Q: What does rev-vdW-DF2 give for an ordered monolayer of the carboxylic acid C7H6O2 (R-COOH → RCOO* + H*, R = phenyl, H* on a surface anion) on clean (-111) surface of monoclinic HfO2 (2-molecule cell, 4.58 molecules/nm²)?
A: The mean number of bonds to the surface is 1.5 per molecule and the mean bond length from the molecule's O to the surface's Hf is 2.19 Å.

Task: estimate the rev-vdW-DF2 result for an ordered monolayer of the phosphonic acid C2H7O3P (R-PO(OH)2 → RPO3H* + H*, R = ethyl, H* on a surface anion) on bare Cu2O(111) (4.84 molecules per nm², 3 per cell) (remark: a non-stoichiometric surface may be more stable; not every molecule is bonded to the surface; protons moved, so the layer isn't quite the equation's product; includes a rearrangement of the surface).
Answer: mean number of bonds to the surface 0.67 per molecule and mean bond length from the molecule's O to the surface's Cu 1.86 Å